Calculated properties

Calculations on Pbcn-Hf0.5Zr0.5O2 containing 3.12 at.% Ga (cation basis) and 1.56 at.% F (anion basis) (stress-free, one quasi-random Zr16Hf15GaO63F cell) with r2SCAN+rVV10 yield a mean Bader charge of Ga of 2.05 e, a mean Bader charge of Hf of 2.74 e, a mean Bader charge of Zr of 2.70 e, a mean Bader charge of O of -1.36 e and a mean Bader charge of F of -0.81 e. Calculations on rock-salt GaN co-doped with 16.7 at.% Zn and 16.7 at.% Ti (cation basis) (stress-free, one quasi-random Ga32Zn8Ti8N48 cell) with r2SCAN+rVV10 yield a mean Bader charge of Ga of 1.75 e, a mean Bader charge of Ti of 2.09 e, a mean Bader charge of Zn of 1.21 e and a mean Bader charge of N of -1.71 e. Calculations on Li-Hf co-doped wurtzite GaN with 4.17% Li and 8.33% Hf on the cation sites (stress-free, one quasi-random Ga42Hf4Li2N48 cell) with r2SCAN+rVV10 yield a mean Bader charge of Ga of 1.66 e, a mean Bader charge of Hf of 2.34 e, a mean Bader charge of Li of 0.88 e and a mean Bader charge of N of -1.68 e. With r2SCAN+rVV10, we obtain for wurtzite GaN with 41.7% Sc on the cation sublattice ((0001) film at -2% biaxial strain, one quasi-random Ga28Sc20N48 cell) a mean Bader charge of Ga of 1.64 e, a mean Bader charge of Sc of 1.88 e and a mean Bader charge of N of -1.74 e. With r2SCAN+rVV10, we obtain for zinc blende GaN with Nd on 16.7% of the cation sites (stress-free, one quasi-random Ga40Nd8N48 cell) a mean Bader charge of Ga of 1.62 e, a mean Bader charge of Nd of 1.86 e and a mean Bader charge of N of -1.66 e. Calculations on NaCl-type Ga0.75Sc0.25N with Al substituting 8.33% of the cations (stress-free, one quasi-random Ga32Sc12Al4N48 cell) with r2SCAN+rVV10 yield a mean Bader charge of Ga of 1.72 e, a mean Bader charge of Sc of 1.92 e, a mean Bader charge of Al of 2.52 e and a mean Bader charge of N of -1.84 e. Calculations on wurtzite GaN with 33.3% In on the cation sublattice ((0001) film at +3% biaxial strain, one quasi-random Ga32In16N48 cell) with r2SCAN+rVV10 yield a mean Bader charge of Ga of 1.64 e, a mean Bader charge of In of 1.56 e and a mean Bader charge of N of -1.61 e. With r2SCAN+rVV10, we obtain for AlN in the flat-layer P6_3/mmc-type hexagonal structure (planarity imposed), 66.7% of cation sites occupied by Ga (stress-free, one quasi-random Ga32Al16N48 cell) a mean Bader charge of Ga of 1.72 e, a mean Bader charge of Al of 2.52 e and a mean Bader charge of N of -1.98 e. Calculations on zinc blende GaN with Ca on 6.25% of the cation sites and compensating vacancies on 2.08% of the N sites (stress-free, one quasi-random Ga45Ca3N47 cell) with r2SCAN+rVV10 yield a mean Bader charge of Ga of 1.63 e, a mean Bader charge of Ca of 1.41 e and a mean Bader charge of N of -1.65 e. Calculations on GaN in the flat-layer P6_3/mmc-type hexagonal structure (planarity imposed), 41.7% of cation sites occupied by Sc (stress-free, one quasi-random Ga28Sc20N48 cell) with r2SCAN+rVV10 yield a mean Bader charge of Ga of 1.67 e, a mean Bader charge of Sc of 1.90 e and a mean Bader charge of N of -1.76 e. Calculations on germanium-doped wurtzite GaN (12.5% of the cation sites) with 4.17% compensating cation vacancies (stress-free, one quasi-random Ga40Ge6N48 cell) with r2SCAN+rVV10 yield a mean Bader charge of Ga of 1.67 e, a mean Bader charge of Ge of 2.07 e and a mean Bader charge of N of -1.65 e. Calculations on polar o-Hf0.5Zr0.5O2 with 6.25% of the cations replaced by Ga and 1.56% of the O sites left vacant as compensation ((001) film at +1% biaxial strain, one quasi-random Hf15Zr15Ga2O63 cell) with r2SCAN+rVV10 yield a mean Bader charge of Ga of 2.00 e, a mean Bader charge of Hf of 2.73 e, a mean Bader charge of Zr of 2.69 e and a mean Bader charge of O of -1.35 e.